According to DFT (PBEsol), Pd<sub>5</sub>Ti<sub>2</sub>Zr (Imm2) has a formation energy from the elements of -0.7 eV atom⁻¹.

According to DFT (r2SCAN), the (010) surface of Na2Li2NpO5 (Cm) (4.5 Å film) has a largest atomic spin magnetic moment of 1.238 μB.

At the hybrid DFT (HSE06) level, a neutral Te antisite on the Se site (Te<sub>Se</sub>) (site 2 of 3) in WTaSe<sub>3</sub>Te (Imm2) (24-site supercell) shows a N(E) within ~0.4 eV of E<sub>F</sub> of 0.358 states/eV per atom.

According to hybrid DFT (HSE06), the (010) surface plane of calcium tungstate (CaWO<sub>4</sub>) (P2/c) (17.3 Å slab) has an IP of 8.0 eV.